Computed values

With GFN1-xTB (tight binding), we obtain for B$_{2}$NP (Pmc2$_{1}$, orthorhombic) a calculated minimum direct band gap of 2.649 eV.